{"compound": "Si₂H₆* → SiH₃SiH₂* + H* on Mo(110) precovered with 7.1 F/nm²", "system": "A = 1.12 nm²", "method": "rev-vdW-DF2", "remark": "the barrier may be far too high, as the path may not begin at the reactant's lowest pose; the layer rearranges into a higher form than its reference, and a lower one may exist", "Si-H distance in the transition state (breaking bond) [Å]": 2.06, "magnitude of the transition state's imaginary frequency (rigid slab) [cm-1]": 488, "net Bader charge on the adsorbate in the transition state [e]": -0.64, "zero-point correction to the forward barrier [eV]": -0.10}
{"compound": "elementary step Si₂H₆* → SiH₃SiH₂* + H* on the Ru/Si-terminated (110) surface of RuSi in the CsCl structure type", "method": "rev-vdW-DF2", "remark": "it probably has a faster way to split", "Si-H distance in the transition state (breaking bond) [Å]": 3.38, "magnitude of the transition state's imaginary frequency (rigid slab) [cm-1]": 498, "net Bader charge on the adsorbate in the transition state [e]": 0.26, "zero-point correction to the forward barrier [eV]": -0.11}
{"compound": "elementary step SiHCl₃* → SiCl₃* + H* at the Ni/Si-terminated (111) surface of NiSi", "method": "rev-vdW-DF2", "Si-H distance in the transition state (breaking bond) [Å]": 1.57, "magnitude of the transition state's imaginary frequency (rigid slab) [cm-1]": 92, "net Bader charge on the adsorbate in the transition state [e]": -0.09, "zero-point correction to the forward barrier [eV]": -0.03}
{"compound": "formation of SiHBr₂* and an adsorbed hydrogen atom from SiH₂Br₂* on silicon-terminated C49-type TiSi₂(021) (Miller indices for a < c < b)", "method": "rev-vdW-DF2", "remark": "DFT didn't follow the whole path", "Si-H distance in the transition state (breaking bond) [Å]": 1.54, "magnitude of the transition state's imaginary frequency (rigid slab) [cm-1]": 19, "net Bader charge on the adsorbate in the transition state [e]": -0.12, "zero-point correction to the forward barrier [eV]": -0.03}
{"compound": "decomposition of adsorbed SiH₂N(C(CH₃)(NCH(CH₃)₂))(CH(CH₃)₂) to adsorbed SiHN(C(CH₃)(NCH(CH₃)₂))(CH(CH₃)₂) and an adsorbed hydrogen atom on the Ni termination of δ-Ni₂Si(100) (indexed with b < a < c)", "method": "rev-vdW-DF2", "Si-H distance in the transition state (breaking bond) [Å]": 1.82, "magnitude of the transition state's imaginary frequency (rigid slab) [cm-1]": 185, "net Bader charge on the adsorbate in the transition state [e]": 0.26, "zero-point correction to the forward barrier [eV]": -0.07}
{"compound": "reaction SiH* → H* + Si* on Si-terminated TiSi(210) (axes b < c < a)", "method": "rev-vdW-DF2", "Si-H distance in the transition state (breaking bond) [Å]": 2.03, "magnitude of the transition state's imaginary frequency (rigid slab) [cm-1]": 305, "net Bader charge on the adsorbate in the transition state [e]": -0.63, "zero-point correction to the forward barrier [eV]": -0.08}
{"compound": "the reaction Si3H8* → SiH3SiHSiH3* + H* on Si-terminated tetragonal MoSi2(112) precovered with 12.1 O per nm²", "system": "1.24 nm² cell", "method": "rev-vdW-DF2", "remark": "the layer has a lower arrangement that the search missed; the surface itself rearranges; may include a further rebuilding of the surface", "Si-H distance in the transition state (breaking bond) [Å]": 2.12, "magnitude of the transition state's imaginary frequency (rigid slab) [cm-1]": 1010, "net Bader charge on the adsorbate in the transition state [e]": -0.28, "zero-point correction to the forward barrier [eV]": -0.04}